DFT results

Crystal	Symmetry	System	Functional	Remark	Result	experiment
triclinic OsSi4P4	P1, no. 1	+3% uniaxial strain along [010]	HSE06 hybrid DFT	-	calculated minimum direct energy gap 2.590 eV	-
cubic TaMo2	Fd-3m, no. 227	-	DFT-LDA	-	volume per atom 16 Å3/atom	-
monoclinic ordered CdSe0.25Te0.75	Pm, no. 6	-	bond-order (force field)	-	min. optical phonon freq. at Γ (imag. as negative) 49.83 1/cm	-
rhombohedral PdAu2Zn2	R-3m, no. 166	at 4.5 GPa	vdW-DF-cx	-	DOS within ~0.2 eV of EF 0.216 states/eV per atom	-
hexagonal NbCo5	P-62m, no. 189	-	r2SCAN meta-GGA	doubtful	C44 70.55 GPa; VRH Poisson's ratio 0.345; longitudinal wave velocity of the polycrystalline aggregate 5.685 km s⁻¹; polycrystalline transverse sound velocity 2.765 km s⁻¹; Debye temperature ΘD from the average sound velocity 407.7 K	-
trigonal CaHgZnS3	P3m1, no. 156	-	PET-OMAD-S+D3(BJ) (machine-learned potential)	-	enthalpy of formation -1.0 eV per atom	-
rhombohedral perovskite lanthanum aluminate	-	-	r2SCAN+D4	-	enthalpy of formation -3.7 eV per atom	formation enthalpy -1801.6 kJ/mol (perovskite, 298 K)
tetragonal In2Al3PAs4	I-4m2, no. 119	-	DFT (PBEsol)	-	enthalpy of formation -0.3 eV per atom	-
InAlTe2	C2/m	-	PET-OMAD-S (machine-learned potential)	-	volume per atom 35 Å3/atom	-
cubic HfCu4Pt	F-43m, no. 216	-	r2SCAN meta-GGA	-	DOS within ~0.2 eV of EF 0.402 states/eV per atom	-
BaSrFe2O6	Fm-3m	-	WC	-	DOS within ~0.2 eV of EF 0.225 states/eV per atom; spin polarization ratio near the Fermi energy -28.43 %; maximum atom-resolved spin moment 2.779 Bohr magnetons	-
CuC2N3	Cmcm	-	TPSS	doubtful	hole effective mass mh* harmonically averaged over directions 1.067 mₑ	-